Computed values

| crystal | system | functional | remark | result |
|---|---|---|---|---|
| (Nd, Al) co-substituted perovskite BaTiO3 (6 Nd on Ba sites and 6 Al on Ti sites per 8 formula units) | one quasi-random cell, stress-free, space group Ama2 | HSE06 on r²SCAN+rVV10 geometries | not checked against measurements; 4f levels left out | computed band gap 4.23 eV |
| w-Al0.75Sc0.25N with 4.17% As on the anion sublattice | stress-free, one quasi-random Al36Sc12N46As2 cell | HSE06 on r²SCAN+rVV10 geometries | this method missed its lab check | computed band gap (counting any defect levels) 3.62 eV |
| (Be, Sn)-codoped w-GaN with Be on 25% and Sn on 25% of cation sites | stress-free, one quasi-random Ga24Be12Sn12N48 cell, uniform polarization reversal through the layered hexagonal structure | HSE06 on r²SCAN+rVV10 geometries | - | computed band gap (at the transition state) 1.32 eV |
| polar orthorhombic (Pca21) ZrO2 with N on 1.56% of the anion sites and H on 1.56% of the anion sites | stress-free, Zr32O62NH cell | HSE06 on r²SCAN+rVV10 geometries | not checked against measurements | computed band gap (counting any defect levels) 4.96 eV |
| Ruddlesden-Popper Ca4Ti3O10 | (001) film at +2% biaxial strain, space group Pc | DD-PBE0 on r²SCAN+rVV10 geometries | not checked against measurements; the Ruddlesden-Popper cell can't hold tilts that may lower it | computed band gap 4.22 eV |
| ZrO2 (polar orthorhombic Pca2₁) doped with Lu on 6.25% of the cation sublattice and charge-balanced by vacancies on 1.56% of O sites | (001) film at -2% biaxial strain, one quasi-random Zr30Lu2O63 cell, uniform polarization reversal with oxygen crossing the cation planes, through Pbcm | HSE06 on r²SCAN+rVV10 geometries | - | computed band gap (at the transition state) 4.44 eV |
| wurtzite AlN with Zn on 4.17% of the cation sites and O on 4.17% of the anion sites | stress-free, one quasi-random Al46Zn2N46O2 cell, lowest unconstrained path found for polarization reversal in 48 formula units | HSE06 on r²SCAN+rVV10 geometries | - | computed band gap (at the transition state) 4.77 eV |
| (La, P) co-doped monoclinic Hf0.5Zr0.5O2 (P21/c) with 3.12% La and 3.12% P on the cation sites | stress-free, one quasi-random Hf15Zr15LaPO64 cell | HSE06 on r²SCAN+rVV10 geometries | not checked against measurements | computed band gap (counting any defect levels) 5.40 eV |
| zb-AlN:Ga,La with Ga on 8.33% and La on 8.33% of cation sites | stress-free, one quasi-random Al40Ga4La4N48 cell | HSE06 on r²SCAN+rVV10 geometries | this method missed its lab check | computed band gap (counting any defect levels) 3.86 eV |
| (Mg, Ti)-codoped w-GaN with Mg on 8.33% and Ti on 8.33% of cation sites | (0001) film at -2% biaxial strain, one quasi-random Ga40Mg4Ti4N48 cell, uniform polarization reversal through the layered hexagonal structure | HSE06 on r²SCAN+rVV10 geometries | - | computed band gap (at the transition state) 3.17 eV |
| vacancy-compensated layered hexagonal AlN (buckling fixed at zero, 12.5 cation% Mg, 4.17% of N sites vacant) | stress-free, one quasi-random Al42Mg6N46 cell | HSE06 on r²SCAN+rVV10 geometries | this method missed its lab check | computed band gap (counting any defect levels) 1.10 eV |
| (La, P) co-doped monoclinic HfO2 (P21/c) with 6.25% La and 6.25% P on the cation sites | stress-free, one quasi-random Hf28La2P2O64 cell | r2SCAN | not checked against measurements | computed band gap (counting any defect levels) 4.30 eV |
| rutile TiO2/SnO2 (100) superlattice | 7 and 1 cation planes in turn, stress-free, space group P2/m | HSE06 on r²SCAN+rVV10 geometries | not checked against measurements; the rutile cell can't hold a distortion that may lower it | computed band gap 3.43 eV |
| a free-standing (001) film of 6 cation layers cut from polar orthorhombic (Pca21) Hf0.5Zr0.5O2 | polar axis c, Hf and Zr in alternate planes, with 1 × (O replaced by 2 Cl) on each face per 26 Å² cell, faces named by its polarization as cut | one-shot HSE06 on r²SCAN+rVV10 orbitals and geometries | not checked against measurements; the film left that phase as it relaxed, and what it became depends on the search; the k-mesh can miss a band edge | computed band gap (counting any surface states) 4.86 eV |